First-principles data

Formula	Case	Method	Remark	Shortest Pd-Pd distance in the cluster [Å]	Shortest distance to a surface F atom [Å]	q_B(cluster) [e]	Cluster-projected net spin moment, Hirshfeld scheme [Bohr magnetons]	Cluster–support adhesion energy, E_adh (gas-phase cluster fixed in the adsorbed geometry as reference, positive for binding) [eV]
cluster of 3 Pd atoms on α-cristobalite SiO2(101) with 4.9 surface F per nm²	lowest-energy flat-lying configuration	r²SCAN+rVV10	the flat form isn't level	2.44	2.43	0.09	0.0	0.65